First-principles data

With MACE-MPA-0 (machine-learned potential), we obtain for neutral interstitial O (O<sub>i</sub>) in AgHg<sub>2</sub>InS<sub>4</sub> (silver mercury indium sulfide) [I-42m, tetragonal] (32-atom supercell, elemental reference states) (remark: doubtful) a defect formation energy of -0.67 eV. With PBEsol, we obtain for a neutral Hf vacancy (VHf) in HfZrCGe [P-6m2, hexagonal] (32-atom supercell, elemental reference states) (remark: doubtful) a defect formation energy of 4.99 eV. With MACE-MPA-0 (machine-learned potential), we obtain for neutral interstitial Cu (Cu<sub>i</sub>) in CsMnVCl<sub>6</sub> (cesium manganese vanadium chloride) [P312, trigonal] (27-atom supercell, elemental reference states) a defect formation energy of 0.79 eV. With HSE06, we obtain for a neutral Se vacancy (site 1 of 3) in WMoSe3Te [P-6m2] (48-atom cell, from the pure elements) (remark: doubtful: it includes the strain energy of another functional's geometry) a defect formation energy of 3.37 eV. Calculations on a neutral Nb vacancy in Mg4ZrNb3N8 [R-3m] (32-atom cell, from the pure elements) with mBEEF (remark: doubtful: it includes the strain energy of another functional's geometry) yield a defect formation energy of 3.94 eV. Calculations on a neutral Sc vacancy (VSc) (site 2 of 2) in MgSc<sub>2</sub>TaN<sub>4</sub> (magnesium scandium tantalum nitride) [P2/m, monoclinic] (32-atom supercell, elemental reference states) with r²SCAN-L (remark: doubtful: it includes the strain energy of another functional's geometry) yield a defect formation energy of 4.89 eV. With MACE-MPA-0 (machine-learned potential), we obtain for a neutral In vacancy (VIn) in InNiSb (indium nickel antimonide) [F-43m, cubic] (24-atom supercell, elemental reference states) a defect formation energy of 0.55 eV. Calculations on a neutral N vacancy (VN) in Sc<sub>2</sub>NS [P6<sub>3</sub>/mmc, hexagonal] (32-atom supercell, elemental reference states) with HSE06 (remark: doubtful: it includes the strain energy of another functional's geometry) yield a defect formation energy of 4.62 eV. Calculations on a neutral Cu vacancy in Cu2SiTe4 [I-42m] (35-atom cell, from the pure elements) with PBEsol yield a defect formation energy of 0.67 eV. With PBEsol, we obtain for neutral Ga on the Cu site (GaCu) in CuGaBr<sub>4</sub> (copper gallium bromide) [I-4, tetragonal] (30-atom supercell, elemental reference states) a defect formation energy of 0.13 eV. Calculations on neutral S on the Se site (SSe) in AlPS<sub>2</sub>Se<sub>2</sub> [P222, orthorhombic] (24-atom supercell, elemental reference states) with MACE-MPA-0 (machine-learned potential) (remark: doubtful: it includes the strain energy of another functional's geometry) yield a defect formation energy of -0.37 eV. With HSE06, we obtain for a neutral C interstitial in Ta2Pt9Al [P4/mmm] (24-atom cell, from the pure elements) (remark: doubtful: it includes the strain energy of another functional's geometry) a defect formation energy of 2.47 eV. Calculations on a neutral Pd vacancy (VPd) (site 4 of 4) in Pd<sub>9</sub>Au<sub>2</sub>Ag intermetallic [P4/mmm, tetragonal] (24-atom supercell, elemental reference states) with PBEsol yield a defect formation energy of 1.31 eV. With r²SCAN, we obtain for a neutral Ir vacancy (VIr) in FeIr<sub>4</sub>Al<sub>3</sub> intermetallic [P4/mmm, tetragonal] (32-atom supercell, elemental reference states) a defect formation energy of 1.09 eV. Calculations on neutral S on the Se site (SSe) (site 1 of 9) in Ta<sub>4</sub>MoSSe<sub>9</sub> [R3m, rhombohedral] (45-atom supercell, elemental reference states) with r²SCAN+D3(BJ)-ATM+SOC (remark: doubtful: it includes the strain energy of another functional's geometry) yield a defect formation energy of -0.50 eV. With LDA, we obtain for neutral S on the Hf site (SHf) in HfNbPtS<sub>6</sub> (hafnium niobium platinum sulfide) [P3m1, trigonal] (36-atom supercell, elemental reference states) (remark: doubtful: it includes the strain energy of another functional's geometry) a defect formation energy of 6.15 eV.